First-principles data

When Mg2STe (P3m1) (-2% uniaxial strain along [0001]) is calculated with vdW-DF3-opt2, the strain energy is 1.736 meV per atom and the σ_uniaxial (tensile > 0) is -0.968 GPa.
We ran PBEsol on PbLaO2Br (I4mm) (+2% (001) biaxial strain, out-of-plane dimension fixed) and found that its strain energy is 7.442 meV per atom and its average in-plane stress (tensile positive) is 2.668 GPa.
When MgZnSe2 (P-4m2) (+2.25% shear strain between [100] and [001]) is calculated with r²SCAN, the strain energy is 1.175 meV per atom and the shear stress component is 0.685 GPa.
When NbYN2 (P6_3/mmc) (biaxially strained by +4.5% in the (0001) plane) is calculated with optB86b-vdW, the strain energy is 71.51 meV per atom and the average in-plane stress (tensile positive) is 19.95 GPa.
When anatase (titania) (biaxially strained by -2% in the (100) plane) is calculated with PET-MAD-S 1.6 (machine-learned potential), the strain energy is 9.026 meV per atom and the average in-plane stress (tensile positive) is -6.674 GPa.
We ran PET-OMat-S+D3(BJ) (machine-learned potential) on chalcopyrite copper gallium selenide (I-42d) (biaxially strained by +0.75% in the (110) plane) and found that its strain energy is 0.956 meV per atom and its average in-plane stress (tensile positive) is 0.919 GPa.
We ran rVV10 on HfSe3 (P21/m) (+0.75% shear strain between [100] and [010]) and found that its strain energy is 0.114 meV per atom and its shear stress component is 0.196 GPa.
When B2PAs (P-4m2) (biaxially strained by +0.75% in the (100) plane) is calculated with PBEsol, the strain energy is 1.726 meV per atom and the average in-plane stress (tensile positive) is 2.913 GPa.